crystal, space group, system, experiment, functional, remark, result
GaAlSb2, "P3m1, No. 156", -3% biaxial strain in the (11-20) plane, -, DFT (LDA), -, "strain energy E_s 19.08 meV atom⁻¹; average in-plane normal stress (+ tensile, − compressive) -3.632 GPa"
SrCeO3, "P3m1, No. 156", "-3% biaxial strain in the (0001) plane, other dimensions held", -, MACE-MPA-0 (machine-learned potential), -, "strain energy E_s 24.92 meV atom⁻¹; average in-plane normal stress (+ tensile, − compressive) -9.172 GPa"
Os4Li3Si3, "C2/m, No. 12", -, -, revTPSS, doubtful: it includes the strain energy of another functional's geometry, ΔE_f -0.09 eV/atom
KLaSiS4, "P21/m, No. 11", -1.2% biaxial strain in the (001) plane, -, DFT-r2SCAN, -, first-shell Si bond distance (max.) 2.138 Å; perpendicular strain ε_⊥ along the (001) normal 0.820 %
H4MnO2Br2, "C2/m, No. 12", -, -, DFT-PBEsol, not the ground state, max. atomic spin moment m_s 4.434 Bohr magnetons
MoCrNi2, "P4/mmm, No. 123", -, -, DFT-PBE, doubtful, ΔE_f 0.07 eV/atom
TaSnS2Se2, "P3m1, No. 156", -0.8% biaxial strain in the (0001) plane, -, PBE+D3(BJ), doubtful, strain energy E_s 1.430 meV atom⁻¹
WSe3, "P4/ncc, No. 130", -, -, DFT-r2SCAN, doubtful: it includes the strain energy of another functional's geometry, ΔE_f -0.14 eV/atom
InGaAl2P4, "R3m, No. 160", "+1.5% uniaxial strain along [0001], other dimensions held", -, DFT-PBEsol, -, directional harmonic mean hole mass ⟨1/m_h*⟩⁻¹ 0.336 mₑ; strain energy E_s 2.275 meV atom⁻¹; axial stress under uniaxial loading (tensile positive) 2.315 GPa
normal spinel MgIn2O4, -, -, -, DFT-PBEsol, -, computed bandgap 1.94 eV
InS, P63/mmc, started as P63/mmc, "InS (β, orthorhombic, Pnnm): band gap 2.07 eV (indirect)", GW (G0W0@PBE), -, computed bandgap 1.52 eV
MgI2, -, "sheet, +1.6% uniaxial strain in its plane, at right angles to a shortest lattice vector", -, HSE06@PBE, -, computed E_g (direct) 5.040 eV
GeSSe, -, "2D form, -1% biaxial strain in its plane", -, DFT-PBEsol, "doubtful: the k-mesh, or the interpolation on it, may be too coarse; without LO-TO splitting", highest optical phonon frequency at Γ 365 cm^-1
TaMo3S5Se3, P3m1, "+3% biaxial strain in the (0001) plane, other dimensions held", -, r2SCAN+rVV10, "doubtful: the run may have ended in a false, metastable or unconverged electronic or spin state", magnetic moment per atom 0.00 Bohr magnetons per atom
PbMgS2, "P-6m2, No. 187", -, -, r2SCAN+rVV10, -, computed bandgap 0.00 eV
Mo3NbS8, P-6m2, -, -, PBE+D3(BJ), -, average volume per atom 17.6 Å^3/atom
α-Sn, -, -, "C11 69 GPa (gray tin, 300 K), C12 29 GPa (diamond), C44 36.2 GPa (gray tin, 300 K); Sn (I41/amd): shear modulus 18 GPa (cast); Sn (β, I41/amd): Young's modulus 49.9 GPa (293 K)", DFT-PBE, -, mean density of states in a window of roughly ±0.2 eV centred on E_F 0.091 states/eV per atom; VRH shear modulus G 20.15 GPa; VRH Young's modulus 50.84 GPa; C11 54.37 GPa; C12 26.07 GPa; C44 25.54 GPa
Cr2SeTe, Pmn21, -, -, DFT-PBEsol, -, mean density of states in a window of roughly ±0.2 eV centred on E_F 0.684 states/eV per atom; max. atomic spin moment m_s 3.253 Bohr magnetons
VTa3Si4, Pmm2, -, -, PET-OMAD-S (machine-learned potential), -, VRH shear modulus G 67.23 GPa; VRH Young's modulus 179.8 GPa
FeNiSn2, "P6/mmm, No. 191", at 6 GPa, -, DFT-PBEsol, -, average volume per atom 16.2 Å^3/atom
YScNb2O8, "P2, No. 3", -1.5% biaxial strain in the (001) plane, -, DFT-PBEsol, -, computed E_g (direct) 3.481 eV
AlWCo4, "F-43m, No. 216", -, -, PET-OMat-S (machine-learned potential), -, ΔE_f -0.07 eV/atom
HfNbTi2Si4, "Pmmm, No. 47", -, -, DFT (LDA), -, computed bandgap 0.00 eV
Ge5Si, "Imm2, No. 44", -1% uniaxial strain along [100], -, DFT-PBEsol, -, average volume per atom 22.3 Å^3/atom